Mn_Co at the Σ9 (221)[1-10] STGB in fluorite-structured CoSi<sub>2</sub>, substitutional at the most open Co site, one solute per 1.27 nm² by r2SCAN (remark: not checked against measurements; a lower, rearranged form isn't counted) -> E<sub>seg</sub> relative to a substitutional site in bulk CoSi<sub>2</sub> (negative if bound) -0.58 eV
Ni replacing Si at the coincidence-lattice interface between Si-terminated CoSi<sub>2</sub>(111) and β-Si<sub>3</sub>N<sub>4</sub>(0001), Si-site substitutional solute 0.7 Å off the interface plane, 1 solute per 0.49 nm², 4:1 surface-cell ratio, 0° in-plane rotation, Si<sub>3</sub>N<sub>4</sub> under -1.2% and -1.2% strain by r2SCAN (remark: not checked against measurements; an idealized interface, with no sites tried inside the Si3N4; depends on the coverage, as the cell is narrow) -> E<sub>seg</sub> relative to a substitutional site in bulk CoSi<sub>2</sub> (negative if bound) 0.26 eV